First-principles data

According to DFT-PBEsol, a monoclinic SrHOBr(010) slab (C2/m) (8.5 Å film) has a surface energy γ of 0.4 J m-2.

According to r²SCAN+rVV10, a monoclinic Sc2CoSiGe(010) slab (C2/m) (3.9 Å film) has a surface energy γ of 2.1 J m-2.

At the DFT-PBEsol level, a cubic TiIrZn2(110) slab (F-43m) (10.8 Å film) (remark: doubtful: the cell's symmetry or starting geometry may have kept it from a lower structure) shows a surface energy γ of 1.8 J m-2.

According to DFT (LDA), the (11-20) surface of HfTe (P-6m2) (11.1 Å film) (remark: doubtful: it includes the strain energy of another functional's geometry) has a surface energy γ of 1.3 J m-2.